First-principles data

formula  symmetry  system  method  remark  result  observed
HfTi2SnS8  C2/m  As_S center (next to 1 Hf and 2 Ti), 1/32 substitution  LDA  -  DOS within ~0.4 eV of E_F 0.292 states/eV per atom  -
Zr2Ta2NbFe  C2/m  -  MACE-MPA-0 (machine-learned potential)  -  bulk modulus B 143 GPa  -
InGaSe3 (0 1 0)  Cc  film thickness 17.9 Å  PBEsol  -  electron affinity (EA) 4.71 eV  -
Mg3Hf2  R-3m  -  rVV10  -  DOS within ~0.4 eV of E_F 0.661 states/eV per atom  -
SrRhZn  -  (100) surface slab, thickness ≈ 9 Å, indices referred to the ordered cell, Ru substituted for the outermost Rh  PBEsol  -  WF 2.12 eV  -
W2CrSe4Te2  P3m1  As substituting for Se (site 1 of 4), 1 in 16  HSE06  doubtful: the moment doesn't fit the electron count, so bands are partly filled on this k-mesh  calculated occupied-unoccupied gap 0.000 eV; total spin moment m_s of the cell 12.5 Bohr magnetons; maximum local spin moment 3.325 Bohr magnetons  -
Cs2PbSn2Te4  C2/m  neutral Pb interstitial, 27-atom cell  HSE06  -  maximum host-atom displacement 1.389 Å  -
Ta2MoMn  P4/mmm  -  HSEsol  -  calculated band gap 0.00 eV  -
CrIr8  I4/mmm  -  PBEsol  -  DOS within ~0.4 eV of E_F 0.851 states/eV per atom  -
Ti2RhSi2  P4/mbm  -  HSE06  -  DOS within ~0.2 eV of E_F 0.311 states/eV per atom  -
Rb2ScInCl6  R-3  Cl_i^× center, 30-atom supercell  LDA  -  total spin moment m_s of the cell 1 Bohr magnetons; maximum local spin moment 0.587 Bohr magnetons  -
Pt4Ag (10-11)  R-3m  film thickness 7.2 Å  vdW-DF-C09  -  WF 5.66 eV  -
AgAlO2  P63/mmc  Pt substituting for Al, 1 in 8  r2SCAN  -  lattice parameter along the a axis 2.909 Å; c 12.44 Å; average distance from the dopant site to its 6 nearest neighbors 2.037 Å; volumetric strain based on volume per atom 3.501 %  -
InGaZnO4  R3m  W_Ga center, 1/4 substitution  PBEsol+SOC  doubtful: the moment doesn't fit the electron count, so bands are partly filled on this k-mesh  calculated largest E_g near the Fermi energy 1.149 eV; calculated occupied-unoccupied gap 0.000 eV  undoped InGaZnO4 (R-3m): band gap = 3.5 eV (single crystal)
Hf2TiS2Se4  -  As_S center in a sheet, 1/6 substitution  HSE06  -  calculated largest E_g near the Fermi energy 0.631 eV; calculated occupied-unoccupied gap 0.000 eV  -
Y3CoTe  P21/m  (110) surface, 10.4 Å film  r2SCAN  -  WF 3.18 eV  -
Ba8Ir4AlGa3  R3m  -  PBEsol  -  volume per atom 35.4 Å³/atom  -
Ba2GaAl4Si3  P-4m2  Ba_Ga^× center, 40-atom supercell  HSE06  -  DOS within ~0.4 eV of E_F 0.369 states/eV per atom  -
In3BN4  P63mc  C substituting for N (site 1 of 2), 1 in 16  r2SCAN  -  lattice parameter along the a axis 6.590 Å; c 5.381 Å; average distance from the dopant site to its nearest neighbor 1.684 Å; volumetric strain based on volume per atom 0.583 %  -
Fe5Si3  P63/mcm  Li_Fe center (8-fold site), Li doping level: 10%  AM05  -  DOS within ~0.4 eV of E_F 0.841 states/eV per atom; electron spin polarization in an energy window around E_F -21.56 %; total spin moment m_s of the cell 10.78 Bohr magnetons; maximum local spin moment 1.450 Bohr magnetons  -
VCo5Cu2  I4/mmm  -  r2SCAN  doubtful  volume per atom 11.3 Å³/atom  -
V6IrAl  Pm-3  Va_V^× center, 32 atoms per supercell, pure elements as reference  LAK  doubtful: it includes the strain energy of another functional's geometry  defect formation energy 2.99 eV  -
Rh2NiInB  P4/mmm  -  HSE03  -  calculated band gap 0.00 eV  -
BaWN3  C2/m  (010) surface, 3.9 Å film  HSE06  -  E_vac − E_VBM 3.20 eV  -
SnGe4S2Se3  R3m  neutral Se-on-Sn antisite, 40-atom cell, from the pure elements  PBEsol  -  defect formation energy 1.78 eV  -
Sr2CaAu2  P4/mbm  -  PBEsol  -  DOS within ~0.4 eV of E_F 0.574 states/eV per atom  -
CaPtAl  -  (100) surface slab, thickness ~7 Å, Ga replacing the outermost Al atoms  SOGGA  -  DOS within ~0.2 eV of E_F 0.439 states/eV per atom  -
NbSe4  P4/mcc  -  r2SCAN  doubtful: it includes the strain energy of another functional's geometry  formation energy per atom -0.60 eV per atom  -
TaSe2H  R3m  freestanding sheet, 2L  rev-vdW-DF2  -  electron affinity (EA) 3.99 eV  -
Ba2MnO4  I4/mmm  (001) surface, 13.1 Å film  PBEsol  not the ground state  DOS within ~0.2 eV of E_F 0.177 states/eV per atom; electron spin polarization in an energy window around E_F 99.70 %; maximum local spin moment 2.460 Bohr magnetons  -
LaPd4Ga  Cmmm  Zn_Ga center, 1/6 substitution  optB88-vdW  doubtful: it includes the strain energy of another functional's geometry  ΔE_sub 0.35 eV  -
LiHSe  Cc  Va_Li^× center, 72-atom supercell  HSE06  doubtful: the k-mesh, or the interpolation on it, may be too coarse  calculated largest E_g near the Fermi energy 3.509 eV  -